Computed values

- alpha-quartz SiO2 (space group P3221): BKS (force field) energy per atom referenced to the C2 structure -220.4 meV/atom